We ran DFT-PBEsol on the Ru-Co-Cu-Al compound RuCo₂CuAl₄ [No. 139] (-1.5% biaxial strain in the (001) plane) and found that its electronic density of states near the Fermi level (within about 0.2 eV) is 0.305 states/eV per atom, its energy difference ΔE with respect to the unstrained lattice is 4.038 meV atom⁻¹ and its mean biaxial stress (tension positive) is -3.722 GPa. We ran DFT-r2SCAN on nickel chromium titanium selenide (NiCr₂TiSe₆) [No. 146] and found that its electronic density of states near the Fermi level (within about 0.2 eV) is 0.106 states/eV per atom, its spin polarization P close to the Fermi level is 95.14 % and its maximum local spin moment is 3.071 μ_B. We ran DFT-PBEsol on the Ba-Pd-Li-Ga compound BaPdLiGa [No. 160] and found that its electronic density of states near the Fermi level (within about 0.2 eV) is 0.762 states/eV per atom, its avg. Fermi velocity v_F is 3.269 10⁵ m/s, its Hill shear modulus is 13.81 GPa, its E_Hill is 37.39 GPa, its stiffness matrix element C11 is 85.59 GPa and its stiffness matrix element C12 is 47.65 GPa. When the La-Ni-Al compound LaNiAl [No. 189] (+0.8% biaxial strain in the (0001) plane) is calculated with DFT-PBEsol, the electronic density of states near the Fermi level (within about 0.2 eV) is 0.729 states/eV per atom, the energy difference ΔE with respect to the unstrained lattice is 0.688 meV atom⁻¹ and the mean biaxial stress (tension positive) is 0.602 GPa. When nickel silicide (Ni₇Si) [No. 225] (+2.4% uniaxial strain along [111], other dimensions held) is calculated with SOGGA, the electronic density of states near the Fermi level (within about 0.2 eV) is 1.311 states/eV per atom, the spin polarization P close to the Fermi level is -61.53 %, the maximum local spin moment is 0.541 μ_B, the energy difference ΔE with respect to the unstrained lattice is 7.255 meV atom⁻¹ and the uniaxial tensile stress (negative in compression) is 9.458 GPa. We ran DFT-r2SCAN on famatinite (Cu₃SbS₄) (+1% uniaxial strain along [001], other dimensions held) and found that its electronic density of states near the Fermi level (within about 0.2 eV) is 0.150 states/eV per atom, its energy difference ΔE with respect to the unstrained lattice is 0.480 meV atom⁻¹ and its uniaxial tensile stress (negative in compression) is 0.984 GPa. We ran DFT-HSE06 on barium silver phosphide (Ba₃Ag₂P₄) [No. 12] (remark: doubtful) and found that its electronic density of states near the Fermi level (within about 0.2 eV) is 0.303 states/eV per atom. When the Co-Cu-In compound CoCu₂In₄ [No. 166] is calculated with AM05, the electronic density of states near the Fermi level (within about 0.2 eV) is 0.549 states/eV per atom, the spin polarization P close to the Fermi level is -29.15 % and the maximum local spin moment is 0.805 μ_B. When ruthenium silicide (RuSi₂) [No. 225] is calculated with DFT (LDA), the electronic density of states near the Fermi level (within about 0.2 eV) is 0.725 states/eV per atom and the avg. Fermi velocity v_F is 5.809 10⁵ m/s. When the Cr-Ni-Ag-Au compound Cr₂Ni₂AgAu₃ [No. 69] (on the lattice of Cr2Pd2AgAu3) is calculated with DFT-r2SCAN, the electronic density of states near the Fermi level (within about 0.2 eV) is 0.743 states/eV per atom, the spin polarization P close to the Fermi level is 35.13 %, the Hill shear modulus is 33.61 GPa, the E_Hill is 89.80 GPa, the maximum local spin moment is 3.852 μ_B and the Poisson's ratio ν_H in the Hill approximation is 0.336. When the Fe-Ni compound FeNi₅ [No. 189] is calculated with DFT (LDA), the electronic density of states near the Fermi level (within about 0.2 eV) is 1.057 states/eV per atom, the spin polarization P close to the Fermi level is -68.15 % and the maximum local spin moment is 2.596 μ_B. We ran DFT-PBEsol on InGa₄N₃Bi₂ [No. 160] and found that its electronic density of states near the Fermi level (within about 0.2 eV) is 0.274 states/eV per atom.